compound; system; theory; remark; result
a free-standing (001) film of 6 cation layers cut from polar orthorhombic (Pca21) HfO2; polar axis c, at -1.5% biaxial strain, with 1 × (OH⁻ added on the positive face and H⁺ added on the negative face) per 25 Å² cell; r2SCAN+rVV10; not checked against measurements; "mean QTAIM charge of the cations in cation plane 1 from the surface at the positive end of the polarization 2.62 e; mean QTAIM charge of the cations in cation plane 2 from the surface at the positive end of the polarization 2.66 e; mean QTAIM charge of the cations in cation plane 3 from the surface at the positive end of the polarization 2.66 e; mean QTAIM charge of the cations in cation plane 4 from the surface at the positive end of the polarization 2.66 e; mean QTAIM charge of the cations in cation plane 5 from the surface at the positive end of the polarization 2.66 e; mean QTAIM charge of the cations in cation plane 6 from the surface at the positive end of the polarization 2.61 e"
a free-standing (010) film of 6 cation layers cut from monoclinic (P21/c) ZrO2; with 2 NH3 taken up on each face per 27 Å² cell; r2SCAN+rVV10; not checked against measurements; "mean Bader charge of the cations in cation layer 1, counted inward from the surface and averaged over the two faces 2.63 e; mean Bader charge of the cations in cation layer 2, counted inward from the surface and averaged over the two faces 2.67 e; mean Bader charge of the cations in cation layer 3, counted inward from the surface and averaged over the two faces 2.67 e"